Simulation summary

With r²SCAN on r²SCAN+rVV10 geometries, we obtain for a surface Ru atom (bonded to 9 Ru, and to I of the adsorbate; level with the adsorbate-free surface's top heavy atom; one of 3 alike) beside reacted HI (split into I (on Ru) and H (on Ru)) on clean (0001) surface of ruthenium (coverage 0.99 per nm²) (remark: other products may be lower) a Bader charge of Ru (ground state) of -0.01 e and a Bader charge of Ru (with the core hole, counting its charge) of -0.29 e.
Calculations on the aqueous equilibrium [Fe(CN)5(H2O)]²⁻ + CN⁻ ⇌ [Fe(CN)6]³⁻ + H2O (ligand, in any protonation state: cyanide) with LC-ωPBE-D3(BJ)/SMD//B3LYP-D4 with no outer waters (remark: the same calculation in ωB97M-V/SMD missed its lab check; the method's mean absolute error on like measurements is 8.8 log units; a species' energy may be somewhat high, as it was relaxed in another filling of its open shell) yield a log10 of the binding constant at 25 °C of 14.9.
Calculations on bis(ethylcyclopentadienyl)ruthenium adsorbed on a full inhibitor layer of acetic acid (bound by AcOH + OH* → C2H3O2* + H2O; 3.4 per nm²) on OH-terminated amorphous SiO₂ (4.1 OH nm⁻²) (1.45 nm² cell) with r²SCAN+rVV10 (remark: not checked against measurements; one patch of a glass that a learned potential made; the slab has a lower form) yield a molecular adsorption energy (negative if bound) of -0.81 eV.
Calculations on oxygen vacancy in amorphous In–Ga–Zn–O (In:Ga:Zn = 1:4:1) (mean over 6 sites with 3 Ga around the O site) with DFT-HSE06 (remark: a learned potential made the glass; not checked against measurements) yield a lowest single-hop barrier (charge +2, the vacancy moves) of 0.76 eV.
Calculations on gaseous BiOF⁻ (doublet, anion of: fluorooxobismuth) with ωB97X-D3(BJ) yield a Bi-O distance of 1.932 Å, a Bi-F distance of 2.124 Å and a F-Bi-O angle of 102 degrees.
With ωB97M-V//ωB97X-D3(BJ), we obtain for the gas-phase dissociation GeH2(NMe2)2⁺ → GeH2(NMe2) + NMe2⁺ (remark: not checked against measurements; a ground state's spin is unsure; the ion is taken intact, though it has a lower isomer) a dissociation energy at 0 K of 4.36 eV.
With r²SCAN+rVV10, we obtain for single Co atom on unsupported graphene with a six-carbon hole (one ring) functionalized with F, one per rim atom on all 6 rim atoms (remark: not checked against measurements; a trap on the path costs more to leave) a barrier to pass through the sheet from where it lands of 0.69 eV.
Calculations on a metal with a share of the trapped electrons at interstitial H (charge -1; with two electrons trapped on metals) in amorphous mixed oxide of indium, gallium and zinc in the atomic proportions 1:1:4 with LAK ΔSCF on r²SCAN geometries (remark: not checked against measurements; a learned potential made the glass; some sites may ionize in a larger cell; some sites aren't minima in HSE06; some sites include a lasting rearrangement of the glass; most sites are probably less stable than at charge +1) yield a scatter (1σ) of the core-level In 3d binding-energy shift (over 16 sites where that is In) of 0.20 eV.
Calculations on an extra Mo atom in amorphous Si2N2O (charge 0, mean over cells' lowest sites) with HSE06 on r²SCAN geometries (remark: not checked against measurements; a learned potential made the glass; the guest binds to a flaw of the glass in some cells; the glass settled further in some cells) yield a solution energy (against a free Mo atom) of -2.69 eV.
With harmonic transition-state theory on r²SCAN+rVV10//rev-vdW-DF2, we obtain for the reaction SiBr2I* → SiBrI* + Br* on Si-terminated Mo5Si3(110) (remark: the same calculation in rev-vdW-DF2 missed its lab check on barriers; the saddle has no imaginary mode on a rigid slab) a log10 of the forward rate constant in s⁻¹ (200 °C) of 9.8, a log10 of the forward rate constant in s⁻¹ (300 °C) of 10.3, a log10 of the forward rate constant in s⁻¹ (400 °C) of 10.6 and a log10 of the backward rate constant in s⁻¹ (300 °C, per site at unit coverages) of 0.5.
With DFT-r2SCAN, we obtain for H substituting for O in a Ti₃AlC(001)/monoclinic HfO₂(001)/Ti₃AlC(001) stack (8.7 Å from the electrode's outer plane at interface 1, in the monoclinic HfO2, at a site bonded to 3 Hf, 7.5×10¹³ per cm²) (remark: one site in one model; far spins add noise; not checked against measurements) a formation energy at the electrode's Fermi level (against H2 molecules and O2 molecules) of 5.94 eV.
Calculations on the carbon-vacancy pair (C(O)–V(O)) in m-ZrO₂ (charge +1, spin 1/2, on the O site with 4 Zr at a mean 2.21 Å and the O site with 3 Zr at a mean 2.09 Å, about C1 symmetry, nucleus: O with 3 Zr at 2.03 to 2.19 Å, 3.05 Å from the atom with the most spin) with r²SCAN on HSE06 geometries (remark: this charge is never the stable one) yield a quadrupole coupling eQVzz/h of ¹⁷O of 0.58 MHz and a net spin on the atom (in its Voronoi cell) of 0.025 electrons.
Calculations on the gas-phase reaction GaMe2(NCO) → GaMe2 + NCO with ωB97M(2)//PBE0-D3(BJ) (remark: not checked against measurements) yield a bond dissociation enthalpy at 298 K of 461.9 kJ/mol.
With DFT-r2SCAN, we obtain for lithium at an interstitial site in zinc-blende InP (space group #216) (charge +1) an on-site force constant of Li (in any direction) of 2.6 eV/Å².
With ωB97M-V//ωB97X-D3(BJ), we obtain for the gas-phase dissociative ionization e⁻ + isoprene → CH3CCH2 + C2H3⁺ + 2 e⁻ (parent molecule: 2-methyl-1,3-butadiene) a thermochemical threshold energy at 0 K of 13.23 eV.
With ωB97X-D3(BJ), we obtain for gaseous TiF2(NH2)⁺ (singlet, cation of: amidodifluorotitanium) a zero-point energy of 0.828 eV, a lowest harmonic wavenumber of 73 cm-1 and a highest harmonic wavenumber of 3569 cm-1.
With DFT-PBEsol, we obtain for Li5Ni3N3 (space group P-62m) (remark: not checked against measurements) a product ρλ of resistivity and mean free path (constant mean free path, along a) of 183 ×10⁻¹⁶ Ω m², a product ρλ of resistivity and mean free path (constant mean free path, along c) of 3.95 ×10⁻¹⁶ Ω m² and a product ρλ of resistivity and mean free path (constant mean free path, averaged over directions) of 11.4 ×10⁻¹⁶ Ω m².
Calculations on the etch step (*Ge)(*Si)(*SiH)SiF + HF(g) → (*Ge)(*Si)SiF2 + *SiH2 (HF breaking the Si-Si dimer bond; Ge in place of one of the site's Si neighbours) on (2×1)-reconstructed Si(100) carrying one H on every dimer atom (1.18 nm² cell) with ωB97M-V//r²SCAN+rVV10 (remark: r2SCAN+rVV10 missed its lab check on barriers) yield an activation barrier (from the adsorbed state) of 1.62 eV, a transition-state energy (relative to the separated reactants) of 1.25 eV and a reverse barrier of 2.89 eV.
Calculations on gaseous PtBr(CO)2⁺ (singlet, cation of: bromodicarbonylplatinum) with ωB97X-D3(BJ) yield a Pt-Br distance of 2.314 Å, a shortest Pt-C distance (center to ligand) of 1.848 Å, a longest Pt-C distance (center to ligand) of 1.978 Å, a smallest Br-Pt-C angle of 96 degrees, a largest Br-Pt-C angle of 171 degrees and a C-Pt-C angle of 94 degrees.
With CCSD(T)//PBE0-D3(BJ), we obtain for the gas-phase reaction CoHF → Co + HF (remark: not checked against measurements; a large T1 diagnostic; the program warned about an electronic state) an activation enthalpy at 298 K (one step) of 239.9 kJ/mol.
Calculations on a surface Zn atom (bonded to 4 O; 1.1 Å below the adsorbate-free surface's top heavy atom) beside intact adsorbed MoF6 on amorphous InGaZnO₄ with a surface OH density of 6.9 nm⁻² (coverage 0.86 per nm²) with r²SCAN+rVV10 (remark: one small patch, and a learned potential made the glass; the surface is metastable, as it has a lower form; at best metastable, as a reacted form is lower; a bond of the surface opens) yield a shortest bond length Zn-O of 1.83 Å and a longest bond length Zn-O of 2.24 Å.
With DFT-r2SCAN, we obtain for a Zn atom (bonded to 4 O; 3.94 Å from the defect) at interstitial H (charge +1; as a hydroxyl; nearest metals Ga at 2.4 Å, In at 2.6 Å, In at 2.6 Å, Zn at 2.7 Å and Zn at 2.9 Å) in amorphous mixed oxide of indium, gallium and zinc in the atomic proportions 1:3:6 (remark: such values missed their lab check; a learned potential made the glass) a quadrupole coupling C_Q of ⁶⁷Zn of 15.9 MHz and a field-gradient asymmetry η of 0.78.
With r²SCAN-D4/SMD//B3LYP-D4, we obtain for the bond-cleaving attack of water, assisted by H₃PO₄, on the Si–O bond of the SiON cluster model Si(NHSiH₃)(OSiH₃)(OH)-OSiH₃ in the aqueous phase (3 further explicit waters, etchant at 1 mol/L, an alternative to the lowest path found, associative path) (remark: this method missed its lab check) a Gibbs energy barrier at 25 °C (largest rise from the reactants or any minimum reached first) of 83.9 kJ/mol.
With transition-state theory on r²SCAN+rVV10, we obtain for the reaction [S]* + HfCpCl3 → Cl* + [S]Hf(C5H5)Cl2* (HfCpCl3 = trichloro(cyclopentadienyl)hafnium) at a full inhibitor layer of butanethiol (bound by BuSH → C4H9* + S* + ½ H2; 2.7 per nm²) on bare tungsten(110) (1.48 nm² cell, gas at 10 Pa) (remark: not checked against measurements; an unconfirmed saddle; the top may be a constrained point on the way into the layer; with estimated vibrations) a log10 of the prefactor of the reaction from the adsorbed state in s⁻¹ (250 °C) of 12.2 and a log10 of the rate constant of the reaction from the adsorbed state in s⁻¹ (250 °C) of 3.3.